compound, case, method, remark, (+1/0) charge transition level above the VBM of orthorhombic Hf0.5Zr0.5O2 [eV]
O vacancy near the interface of orthorhombic Hf0.5Zr0.5O2(100) on amorphous SiO2, "1.9 Å into the amorphous SiO2 from interface 1, at a site bonded to 2 Si", r²SCAN, one site in one model; a metastable level in HSE06; the same calculation in HSE06 missed its lab check, 0.33